Computed values

Q: What does r2SCAN give for tetragonal VY₂PO₈ (I4̄m2) ((001) plane strained biaxially by -1%)?
A: The unit-cell edge length a is 6.956 Å, the lattice parameter c is 6.195 Å, the ρ is 4.296 g/cc, the average nearest-neighbor distance is 1.733 Å, the minimum first-shell coordination distance d_min of P is 1.543 Å and the maximum distance from P to its first-shell neighbors is 1.543 Å.

Q: What does PBEsol give for GaAlNAs (P3m1)?
A: The unit-cell edge length a is 3.563 Å, the lattice parameter c is 5.996 Å, the ρ is 4.675 g/cc and the average nearest-neighbor distance is 2.060 Å.